SrSnP2 (space group P212121) was studied in r²SCAN+rVV10, where its bulk modulus equals 49 GPa.

InBrF2 (space group Cmcm) was studied in r²SCAN+rVV10, where its density equals 4.41 g/cm³, its energy above competing phases equals 72 meV/atom and its cohesive energy equals 3.63 eV/atom.

Within r²SCAN+U, perovskite TmVO3 is found to have a volume of 10.9 Å³/atom.

Within DFT (r2SCAN), NbSiO4 (space group P1) is found to have a largest atomic moment of 0.06 μB, a magnetisation of 0.00 T, a size of the spin polarisation at Fermi level of 74 % and a lead of parallel spins over the best other order of 6 meV per magnetic atom.

Within DFT (r2SCAN), YCrMoN4 (space group Imm2) is found to have a density of 5.98 g/cm³, an energy above competing phases of 116 meV/atom, a cohesive energy of 5.55 eV/atom and a states at Fermi level of 0.08 per eV per atom.

double perovskite Ba2MnWO6 (space group Fm-3m) was studied in r²SCAN+U, where its bulk modulus equals 135 GPa.

Within DFT (r2SCAN), Ta3Fe2Si (space group Pc) is found to have a volume of 14.6 Å³/atom.

The (111) surface of Fe2Pd6B (space group Fm-3m) was studied in DFT (r2SCAN), where its work function equals 4.83 eV.

Within DFT (r2SCAN), the (013) face of Co2Rh (space group Pnma) is found to have a surface energy of 2.42 J/m2.

Within DFT (r2SCAN), Ti2WIn (space group P4/mmm) is found to have a volume of 17.4 Å³/atom.

The (001) face of NbVAsP (space group P21/m) was studied in DFT (r2SCAN), where its surface energy equals 1.26 J/m2.

Within a study of an altermagnet's splitting in HSE06 (with r²SCAN+U's k-mesh correction), FeTaO4 (space group I41md) (remark: from a coarse k-mesh) is found to have a mean altermagnetic splitting in HSE06 of 0.119 eV.

The (310) face of Mn3BSb (space group Pm-3m) was studied in DFT (r2SCAN), where its work function equals 4.08 eV.

Within DFT (r2SCAN), Ba4Mn2TaSbO11F (space group I41md) is found to have a net magnetic moment of 0.00 μB/atom.

Within r²SCAN+DMFT at 600 K with a fixed double counting, paramagnetic, HfNbFe3Cu (space group R3m) (double counting: fixed, bands: r2scan, kelvin: 600) is found to have a paramagnet's gap by DMFT of 0.0 eV, a paramagnet's largest lasting local moment along one axis by DMFT of 0.91 μB and a largest instantaneous local moment along one axis by DMFT of 1.98 μB.

Within r²SCAN+rVV10, V3Te2Se (space group Cmcm) is found to have a formation energy of -0.76 eV/atom.

Within DFT (r2SCAN), PdSi6 (space group C2/m) is found to have a density of 3.38 g/cm³, an energy above competing phases of 36 meV/atom, a cohesive energy of 4.70 eV/atom and a states at Fermi level of 0.11 per eV per atom.

Within r²SCAN+U, Ca2Cu3O5 (space group Cmmm) is found to have a largest atomic moment of 0.59 μB and a magnetisation of 0.00 T.

Within DFT (r2SCAN), Nb4Cr2FeBe6 (space group R-3m) is found to have a bulk modulus of 136 GPa.

Within DFT (r2SCAN), PrCo3Cu2 (space group P6/mmm) (remark: 4f moments left out) is found to have a net magnetic moment of 0.00 μB/atom.

Cu2AsF (space group P21) was studied in r²SCAN+rVV10, where its density equals 5.63 g/cm³, its energy above competing phases equals 135 meV/atom, its cohesive energy equals 3.68 eV/atom and its states at Fermi level equals 0.26 per eV per atom.

Within DFT (r2SCAN), Mg2NBr (space group R-3m) is found to have a shear modulus of 52 GPa and a Young's modulus of 128 GPa.

MoIrAl3 (space group Pm-3m) was studied in DFT (r2SCAN), where its volume equals 15.0 Å³/atom.

HfInGa2 (space group Cmcm) was studied in DFT (r2SCAN), where its volume equals 19.0 Å³/atom.

Within DFT (r2SCAN), Sr3Cu2Se4 (space group P-1) (NSP calculation) is found to have a volume of 26.8 Å³/atom.

Within r²SCAN+rVV10, As2TeS2 (space group Pnma) is found to have a volume of 24.4 Å³/atom.

Ti8C3N2 (space group C2/m) was studied in DFT (r2SCAN), where its bulk modulus equals 181 GPa.

Ba2Sr2BeO5 (space group Cmcm) was studied in DFT (r2SCAN), where its volume equals 17.1 Å³/atom.

Within hybrid DFT (HSE06), K3Na(SeS)(CO3) (space group P3m1) is found to have a theoretical least direct gap of 2.83 eV and a theoretical band gap with spin-orbit coupling of 2.75 eV.

Nb7Ge (space group P4/mmm) (NSP calculation) was studied in DFT (r2SCAN), where its formation energy equals -0.16 eV/atom.

CaYNiF7 (space group P21) was studied in r²SCAN+U, where its formation energy equals -3.73 eV/atom.

Within DFT (r2SCAN), SrTi3Au5 (space group Cmcm) is found to have a formation energy of -0.38 eV/atom.